DFT results

According to r2SCAN on r2SCAN+rVV10 geometries, the Ta_Hf–N_O pair at the (100) 180° domain wall in Pca2₁ HfO2 (opposite tetragonal pattern on the two sides of the wall, polar layers matched, in the 0 charge state, at (0, 0, 0) plus (0.25, -0.25, 0.25) of the non-polar parent cell, 3-fold O position, 51 Å² wall area per defect, oxygen crosses the cation plane during wall motion) (remark: not checked against measurements) has a ΔE‡ for motion of the undefected domain wall, same area of wall of 0.090 eV. At the LDA on r2SCAN+rVV10 geometries level, P substituting for Hf at the 180° domain wall on (010) in ferroelectric orthorhombic (Pca2_1) Hf0.5Zr0.5O2 (Pbca-like wall with tetragonal mode reversed and polar layers in registry, layered cation order along c, q = +1, defect at (0, 0, 0) in the nonpolar parent cell, one defect per 53 Å² of wall, wall motion with O passing through the cation plane) (remark: not checked against measurements) shows a ΔE‡ for motion of the undefected domain wall, same area of wall of 0.766 eV.